Computed values

With r2SCAN+rVV10//rev-vdW-DF2, we obtain for the reaction NO* → N* + O* on Si-terminated IrSi(011) (axes b < a < c) (remark: not checked against measurements) a ΔE of reaction with adsorbates at infinite separation of -1.10 eV.
Calculations on a near-interface Si vacancy at SiO₂ on Si(001) (model 3) (d = 0.6 Å into Si from interface 2, site coordinated by 2 O and 2 Si atoms) with HSE06 hybrid DFT (remark: one site in one model) yield a total spin moment in charge state +1 of 1 μB, a shortest O-Si internuclear distance across the vacancy with the defect in charge state +1 of 1.63 Å and a largest Hirshfeld-projected spin on any one atom, an Si atom, charge state +1 of 0.55 μB.
With r2SCAN+rVV10//rev-vdW-DF2, we obtain for the reaction Ir(EtCp)* → Ir(cyclo[C(CHCH3)CHCHCHCH])* + H* on Ir(111) (remark: the same calculation in rev-vdW-DF2 missed its lab check) a forward activation barrier from the adsorbed reactant of 0.83 eV.
Calculations on an ordered monolayer of the phosphonic acid C12H27O3P (R-PO(OH)2 → RPO3H* + ½ H2, R = dodecyl) on pristine Co(0001) with optB88-vdW on rev-vdW-DF2 geometries (remark: not checked against measurements; a small difference, which magnifies errors) yield a differential reaction energy per molecule from 3.17 to 3.81 molecules/nm² (negative = favorable) of -2.9 eV and a differential reaction energy per molecule from 3.81 to 4.76 molecules/nm² (negative = favorable) of -3.1 eV.